DFT results

Bi2LaRh2 (P2_1/m, #11) by r2SCAN meta-GGA → small-sphere absorption in water over the 400–700 nm range 18 μm²/μm³, small-sphere absorption in water over the 700–1350 nm range 7.5 μm²/μm³
CuF6H2Hg (P2_1/c, #14) by r2SCAN meta-GGA → minimum H–F interatomic distance 1.04 Å, minimum Cu–F interatomic distance 1.91 Å, minimum Hg–F interatomic distance 2.12 Å
C14H9F5N2O2 (P2_1, #4) by r²SCAN+rVV10 → ⟨q_Bader⟩(C) 0.44 e, ⟨q_Bader⟩(H) 0.26 e, ⟨q_Bader⟩(O) -1.25 e, ⟨q_Bader⟩(N) -1.32 e, ⟨q_Bader⟩(F) -0.67 e
Au2PtZn4 (Cmmm, #65) by r2SCAN meta-GGA → elastic stiffness constant C11 145 GPa, elastic stiffness constant C12 123 GPa, elastic stiffness constant C13 111 GPa, elastic stiffness constant C22 207 GPa, elastic stiffness constant C23 83.7 GPa, elastic stiffness constant C33 172 GPa
AsCuGa2Se2 (Cmc2_1, #36) by r2SCAN meta-GGA → volume per atom 22.5 Å3/atom
GaIY (P-3m1, #164) by r²SCAN+rVV10 → reflectivity at 450 nm 34 %, reflectivity at 550 nm 42 %, reflectivity at 633 nm 46 %, reflectivity at 650 nm 45 %
Al3Au2HfIrTi2 (Amm2, #38) by r2SCAN meta-GGA → ρ × λ (worst axis) 44.4 ×10⁻¹⁶ Ω m²
Cs3H4Rb (I4/mmm, #139) by HSE06 hybrid DFT → calculated minimum direct band gap 3.15 eV, calculated SOC-corrected band gap 3.14 eV
Mg3Ga2 (Immm) by r2SCAN meta-GGA → real permittivity ε′ at 633 nm -2.0, imaginary dielectric function ε2(633 nm) 39
AuMg2Rh2Sc5 (P4/mbm, #127) by r2SCAN meta-GGA → B0 83 GPa
TiMoIr6 (P-6m2) by r2SCAN meta-GGA → elastic stiffness constant C11 630 GPa, elastic stiffness constant C12 201 GPa, elastic stiffness constant C13 184 GPa, elastic stiffness constant C33 683 GPa, elastic stiffness constant C44 172 GPa
HfMgO3 (Pnma, #62) by r²SCAN shifted to the HSE06 gap → long-wavelength refractive index 1.95, electronic dielectric constant 3.81, real refractive index (589 nm) 1.98, Δn(λ → ∞) 0.028, birefringence at 589 nm 0.030, Abbe no. 45